LAK on r2SCAN geometries gives an In atom (bonded to 5 O; 3.48 Å from the defect) at interstitial H (charge -1; as H on metal; nearest metals Ga at 1.7 Å, Zn at 1.9 Å, Ga at 2.4 Å, Ga at 2.6 Å and Ga at 3.2 Å) in amorphous InGaZnO4 (cooled at 3 K/ps) (remark: such values missed their lab check, which had only other elements; a learned potential made the glass; usually not the lowest form at this charge) a ¹¹⁵In C_Q of 168 MHz.